According to r²SCAN+rVV10, the etch reaction MgO(s) + 2 HCl(g) + 2 NMe3(g) → MgCl2(NMe3)2(g) + H2O(g) of periodic bulk crystal of MgO in Fm-3m has an overall energy of reaction per atom etched of -1.17 eV.
At the ωB97M-V/SMD//B3LYP-D4 level, the second intermediate in the aqueous cleavage of the Si-O bond of Si(OSiH3)(OH)2-OSiH3 (a cluster model of SiO2) by HF2⁻ (6 further explicit waters, etchant at 1 mol/L, associative path; at this point: adduct) shows a Wiberg bond index of the Si–O bond to the leaving group of 0.33, an IAO atomic charge at the Si centre of 1.91 e, a partial charge on the leaving oxygen from intrinsic atomic orbital analysis of -0.86 e and a Si-F WBO (newly formed bond) of 0.53.